First-principles data

Q: What does PBEsol give for the band of the wag of BH2 bonded to two Ge (one mode per cell) at the reacting site after the step B2H6(g) → BH3* + BH3(g) (at the two atoms of one dimer (bare Ge and bare Ge)) on otherwise H-covered Si(001)-2×1, with its top layer of Ge (A_cell = 2.4 nm²) (remark: not checked against measurements; the product may have lower forms; rough, from few k-points)?
A: The IR band intensity per simulation cell (sum over both field directions parallel to the surface) is 22 km/mol.

Q: What does rev-vdW-DF2 give for the band of the twist of SiH2 bonded to Cl and O (mixed with the bend of OH bonded to two Al; one mode per cell) at the reacting site after the step O-H* + SiH2Cl2 → O-SiH2Cl* + HCl on hydroxyl-terminated α-Al2O3(0001) (15.3 μ-OH/nm²) (A_cell = 1.4 nm²) (remark: not checked against measurements; the product may have lower forms)?
A: The infrared intensity I⊥ (per cell, field perpendicular to the surface plane) is 0.1 km/mol.

Task: estimate the rev-vdW-DF2 result for the band of the bend of CH bonded to two C and Ru (mixed with the C-C stretch of CH bonded to two C and Ru; the 3rd highest in wavenumber of 5 such; 2 modes per cell) at the reacting site after the step O-H* + Ru(EtCp)(dmpd) → O-Ru(EtCp)* + Hdmpd (dmpd = 2,4-dimethylpentadienyl) on α-cristobalite SiO2(101) with 4.9 single silanols per nm² (1.6 nm² cell) (remark: not checked against measurements; the product may have lower forms).
Answer: infrared intensity I⊥ (per cell, field perpendicular to the surface plane) 0.9 km/mol

Task: estimate the PBEsol result for the band of the O-H stretch of OH bonded to three Zn (one mode per cell) at the reacting site after the step O-H* + SiMe3(NMe2) → O-SiMe3* + HNMe2 on hydroxylated w-ZnO(0001) with a bridging OH density of 5.6 nm⁻² (A_cell = 1.1 nm²) (remark: not checked against measurements; the slab has an unscreened polarization field; the product may have lower forms; rough, from few k-points).
Answer: IR band intensity per simulation cell (sum over both field directions parallel to the surface) 41 km/mol